First-principles data

wet-etch reaction in which aqueous NH2O⁻ breaks the Si-Si bond of silicon modeled as a Si(OH)3-SiH3 cluster, 3 further explicit waters, etchant at 1 mol/L, associative path by ωB97M-V/C-PCM//B3LYP-D4 (remark: this method missed its lab check) => Gibbs energy of the reactant complex relative to the separated reactants (25 °C) -40.9 kJ/mol, Gibbs energy of the first transition state relative to the separated reactants (Si-O forms, 25 °C) 1.6 kJ/mol, Gibbs energy of the first intermediate relative to the separated reactants (adduct, 25 °C) -8.3 kJ/mol, Gibbs energy of the second transition state relative to the separated reactants (Si-Si breaks, 25 °C) 1.3 kJ/mol, Gibbs energy of the second intermediate relative to the separated reactants (with the bond broken and a new group on the center, 25 °C) -35.6 kJ/mol, Gibbs energy of the third transition state relative to the separated reactants (H transfer, 25 °C) -31.1 kJ/mol
Si–O bond-breaking reaction of the OH⁻ anion with the tin silicate cluster Si(OH)3-OSn(OH)3 in water, 3 further explicit waters, etchant at 1 mol/L, associative path by r2SCAN-D4/SMD//B3LYP-D4 (remark: this method missed its lab check; includes the metal's uptake of water; the metal may hold too few waters; forms with a further bridge, which can be much lower, were left out) => Gibbs energy of the reactant complex relative to the separated reactants (25 °C) -91.4 kJ/mol, Gibbs energy of the first transition state relative to the separated reactants (Si-O forms and 2 H transfers, 25 °C) -3.6 kJ/mol, Gibbs energy of the intermediate relative to the separated reactants (adduct, 25 °C) -39.4 kJ/mol, Gibbs energy of the second transition state relative to the separated reactants (Si-O breaks, 25 °C) -35.4 kJ/mol, Gibbs energy of the product complex relative to the separated reactants (25 °C) -88.1 kJ/mol
H3PO4-assisted hydrolysis of the Si–N bond in the silicon nitride cluster model Si(NH2)F2-NHSiH3 in aqueous solution, 3 further explicit waters, etchant at 1 mol/L, associative path by r2SCAN-D4/SMD//B3LYP-D4 (remark: this method missed its lab check) => Gibbs energy of the reactant complex relative to the separated reactants (25 °C) 22.2 kJ/mol, Gibbs energy of the first transition state relative to the separated reactants (Si-O forms, 25 °C) 40.2 kJ/mol, Gibbs energy of the first intermediate relative to the separated reactants (adduct, 25 °C) -21.0 kJ/mol, Gibbs energy of the second transition state relative to the separated reactants (Si-O forms, 25 °C) 0.7 kJ/mol, Gibbs energy of the second intermediate relative to the separated reactants (adduct, 25 °C) -21.1 kJ/mol, Gibbs energy of the third transition state relative to the separated reactants (2 H transfers, 25 °C) -15.1 kJ/mol
rupture of the Ge–H bond in Ge(GeH3)3-H (a cluster representing germanium) on reaction with HF2⁻ in aqueous medium, 3 further explicit waters, etchant at 1 mol/L, direct path with no adduct by LC-ωPBE-D3(BJ)/SMD//B3LYP-D4 (remark: this method missed its lab check) => Gibbs energy of the reactant complex relative to the separated reactants (25 °C) 27.8 kJ/mol, Gibbs energy of the transition state relative to the separated reactants (Ge-F forms, Ge-H breaks and H transfer, 25 °C) 143.2 kJ/mol, Gibbs energy of the product complex relative to the separated reactants (25 °C) 36.0 kJ/mol